1. Sc-Co-Sn compound Sc5Co4Sn (space group P4/mmm, no. 123): r²SCAN Sc-3d N(E_F) per eV per Sc atom 0.28, Co-3d N(E_F) per eV per Co atom 0.13, Sn-5s N(E_F) per eV per Sn atom 0.015, Sn-5p N(E_F) per eV per Sn atom 0.19
2. strontium silver fluoride (Sr2AgF6) (space group P-1, no. 2): r²SCAN average spin moment per Ag atom including induced moments 1 μ_B
3. Y4RhPd2 (space group R-3m): r²SCAN bare Drude plasma energy 3.83 eV, smallest principal Drude plasma energy ħω_p 3.60 eV, energy of the lowest plasmon mode 11.33 eV, localised surface plasmon Q factor (−ε_1/ε_2) for 633 nm light 0.33, solar absorptance at zero transmittance 43 %, daylight transmittance of a 10 nm film 41 %
4. holmium uranium nitride (Ho2UN4) (space group Pbam, no. 55): r²SCAN hole effective mass along [001] 1.0 m_0, m_h* (∥ b) 1.3 m_0, hole effective mass along the a axis 1.9 m_0
5. strontium platinum copper germanide (Sr2PtCu3Ge4) (space group P-4m2, no. 115): r²SCAN Im ε_inter at ħω = 0.5 eV 60, Im ε_inter at ħω = 0.75 eV 44, Im ε_inter at ħω = 1 eV 31, Im ε_inter at ħω = 1.25 eV 25, Im ε_inter at ħω = 1.5 eV 17, Im ε_inter at ħω = 2 eV 8.9
6. cesium sodium copper arsenide (CsNaCuAs) (space group P2_1/m, no. 11): r2SCAN+rVV10 first-neighbor distance r(Cu–As) 2.32 Å, first-neighbor distance r(Na–As) 2.94 Å, first-neighbor distance r(Cs–Na) 3.60 Å
7. HfZrTiNi3PdAs4 (space group Pm): r²SCAN density of states at the Fermi level with spin-orbit coupling 0.14 per eV per atom
8. Sn4SiS6 (space group Cc, no. 9): r2SCAN+rVV10 (remark: elastically unstable) elastic stiffness C46 7.1 GPa